{"formula": "V6Pd3NiAg2", "sg": "C2/m", "xc": "MACE-MPA-0 (machine-learned potential)", "atomic volume [Å³/atom]": 14.3}
{"formula": "WPdNi2Ge2", "sg": "P4mm", "case": "neutral Ge-on-Pd antisite, 24-atom cell", "xc": "HISS", "electronic density of states near the Fermi level (within about 0.4 eV) [states/eV per atom]": 0.323}
{"formula": "Pt5NiCu6", "sg": "Immm", "case": "(001) surface, 5.7 Å film", "xc": "HSE06", "remark": "doubtful: it includes the strain energy of another functional's geometry", "E_surf [J m-2]": 1.53}
{"formula": "In₄Y₃", "sg": "No. 148", "case": "Zn on the In site (ZnIn) (8-fold site), 1 in 16", "xc": "HSE06", "electronic density of states near the Fermi level (within about 0.4 eV) [states/eV per atom]": 0.505}
{"formula": "digallium pentatelluride", "sg": "No. 87", "case": "(101) facet, 5.1 Å film", "xc": "GGA-PBEsol", "electron affinity χ [eV]": 4.03}
{"formula": "B19 PtTi", "case": "(110) facet, 4.7 Å film", "xc": "HSE06", "electronic density of states near the Fermi level (within about 0.2 eV) [states/eV per atom]": 0.495}
{"formula": "CaPdAs2", "sg": "Cmcm", "xc": "GGA-PBEsol", "atomic volume [Å³/atom]": 20.3}
{"formula": "BaIrCu", "sg": "C2/m", "case": "Ca substituting for Ba, 1 in 12", "xc": "r²SCAN+SOC", "remark": "doubtful: it includes the strain energy of another functional's geometry", "substitution energy E_sub [eV]": -0.12}